Calculated properties

[WC] Bi₂NbTa(010) slab (Imm2), 7.8 Å film: electron work function = 4.06 eV